Q: What does r²SCAN+rVV10 give for the orthorhombic copper(I) dicyanamide(1 1 0) surface in Cmcm, orthorhombic (N termination above 2 C, from the bulk band edges)?
A: The ionization potential (IP) is 5.8 eV.

Task: estimate the r²SCAN result for the triclinic copper(II) hexafluorotitanate(0 1 0) surface in P-1, triclinic (F termination above 2 F).
Answer: surface energy γ 0.2 J m-2

Task: estimate the HSE06 result for O on P's site in chalcopyrite Ga2AsP in I-42d.
Answer: (+1/0) CTL above the VBM 1.18 eV, (+1/0) CTL below the CBM 0.87 eV, (0/-1) CTL above the VBM 1.56 eV and (0/-1) CTL below the CBM 0.50 eV

Q: What does r²SCAN with HSE06 band edges give for an O-on-F antisite defect in orthorhombic WZnO<sub>3</sub>F<sub>2</sub> in Cmcm, orthorhombic?
A: The (+1/0) CTL above the VBM is 0.96 eV, the (+1/0) CTL below the CBM is 4.08 eV, the (0/-1) CTL above the VBM is 1.90 eV and the (0/-1) CTL below the CBM is 3.14 eV.